DFT results

With ωB97M-V//ωB97X-D3(BJ), we obtain for the reactant complex of the gas-phase protolysis Rh(cod)Cp + HCl → Rh(cod)Cl + CpH (singlet; cod: 1,5-cyclooctadiene) (remark: not checked against measurements) an enthalpy relative to the separated reactants at 298 K of -27.8 kJ mol⁻¹.

With PBEsol ΔSCF on r²SCAN+rVV10 geometries, we obtain for an F atom (bonded to W; one of 2 alike) of intact adsorbed WF6 on pristine MgO(100) (θ = 0.71 nm⁻²) (remark: not checked against measurements; a bond of the surface opens; less sure, as electrons probably drifted into a level that the hole pulls down) a F 1s BE shift (reference: F attached to W in WF6 vapor) of -3.64 eV.

With DFT-r2SCAN, we obtain for an O atom (bonded to 3 In and 1 Ga; 2.39 Å from the defect) at an O vacancy (charge +2; the missing O was bonded to 3 In and 1 Ga; nearest metals Ga at 2.1 Å, In at 2.3 Å, In at 2.6 Å, In at 2.6 Å and Ga at 3.3 Å) in reduced-density amorphous InGaZnO4 (ρ = 5.53 g cm⁻³) (remark: such values missed their lab check; a learned potential made the glass; includes a lasting rearrangement of the glass) a C_Q(¹⁷O) of 1.09 MHz and an electric field gradient asymmetry parameter of 0.29.

With r²SCAN on HSE06 geometries, we obtain for Sb incorporated on the Zn sublattice in wurtzite ZnO in P6_3mc, hexagonal (charge +2, spin 1/2, about C3v symmetry, nucleus: Zn with 4 O at 1.93 to 2.11 Å, 3.31 Å from the atom with the most spin, mean of 3 alike) (remark: this charge is never the stable one; the isotropic part lacks core polarization) a ⁶⁷Zn isotropic hyperfine interaction A_iso of -0.65 MHz and a b(⁶⁷Zn) (hyperfine convention A∥ = a + 2b) of 0.36 MHz.